Simulation summary

hexagonal Zr3Ru3Ge2B (space group P-62m, hexagonal); r2SCAN meta-GGA; σ_abs/V for a small spherical nanoparticle in water at λ = 400–700 nm 9.9 μm²/μm³; σ_abs/V for a small spherical nanoparticle in water at λ = 700–1350 nm 3.5 μm²/μm³
Sc2MnFe3 (space group P63/mmc); r2SCAN meta-GGA; σ_abs/V for a small spherical nanoparticle in water at λ = 400–700 nm 14 μm²/μm³; σ_abs/V for a small spherical nanoparticle in water at λ = 700–1350 nm 4.9 μm²/μm³
monoclinic PtIn5 (space group P2_1/m, monoclinic); r2SCAN meta-GGA; σ_abs/V for a small spherical nanoparticle in water at λ = 400–700 nm 9.7 μm²/μm³; σ_abs/V for a small spherical nanoparticle in water at λ = 700–1350 nm 2.2 μm²/μm³
monoclinic ScHf2Ti3N6 (space group C2/m, monoclinic); r2SCAN meta-GGA; σ_abs/V for a small spherical nanoparticle in water at λ = 400–700 nm 46 μm²/μm³; σ_abs/V for a small spherical nanoparticle in water at λ = 700–1350 nm 2.6 μm²/μm³
rhombohedral Mg4RhAg2 (space group R-3m, rhombohedral); r2SCAN meta-GGA; σ_abs/V for a small spherical nanoparticle in water at λ = 400–700 nm 22 μm²/μm³; σ_abs/V for a small spherical nanoparticle in water at λ = 700–1350 nm 5.3 μm²/μm³
orthorhombic La3Rh2Ag2Ge4 (space group Immm, orthorhombic); r2SCAN meta-GGA; σ_abs/V for a small spherical nanoparticle in water at λ = 400–700 nm 17 μm²/μm³; σ_abs/V for a small spherical nanoparticle in water at λ = 700–1350 nm 6.7 μm²/μm³
hexagonal CaAu2In (space group P6_3/mmc, hexagonal); r2SCAN meta-GGA; σ_abs/V for a small spherical nanoparticle in water at λ = 400–700 nm 32 μm²/μm³; σ_abs/V for a small spherical nanoparticle in water at λ = 700–1350 nm 3.2 μm²/μm³
rhombohedral PdAuSe2 (space group R-3m, rhombohedral); r2SCAN meta-GGA; σ_abs/V for a small spherical nanoparticle in water at λ = 400–700 nm 21 μm²/μm³; σ_abs/V for a small spherical nanoparticle in water at λ = 700–1350 nm 7.4 μm²/μm³
Au5Al (space group C2/m); r2SCAN meta-GGA; σ_abs/V for a small spherical nanoparticle in water at λ = 400–700 nm 26 μm²/μm³; σ_abs/V for a small spherical nanoparticle in water at λ = 700–1350 nm 2.3 μm²/μm³
cubic V6CrSn (space group Pm-3, cubic); r2SCAN meta-GGA; σ_abs/V for a small spherical nanoparticle in water at λ = 400–700 nm 11 μm²/μm³; σ_abs/V for a small spherical nanoparticle in water at λ = 700–1350 nm 3.3 μm²/μm³
orthorhombic YPtGeSi (space group Cmcm, orthorhombic); r2SCAN meta-GGA; σ_abs/V for a small spherical nanoparticle in water at λ = 400–700 nm 16 μm²/μm³; σ_abs/V for a small spherical nanoparticle in water at λ = 700–1350 nm 6.9 μm²/μm³
YAu6Ga (space group C2/m); r2SCAN meta-GGA; σ_abs/V for a small spherical nanoparticle in water at λ = 400–700 nm 20 μm²/μm³; σ_abs/V for a small spherical nanoparticle in water at λ = 700–1350 nm 3.2 μm²/μm³